First-principles data

With r2SCAN, we obtain for ZrSmF7 [P21/c] an rms vibrational amplitude of Sm in the a direction at 298 K of 0.075 Å, a Sm rms displacement from equilibrium along b, ⟨u_b²⟩^(1/2), at 298 K of 0.078 Å, an rms thermal displacement of Sm atoms parallel to c at 298 K of 0.079 Å, an rms vibrational amplitude of Zr in the a direction at 298 K of 0.079 Å, a Zr rms displacement from equilibrium along b, ⟨u_b²⟩^(1/2), at 298 K of 0.081 Å and an rms thermal displacement of Zr atoms parallel to c at 298 K of 0.076 Å.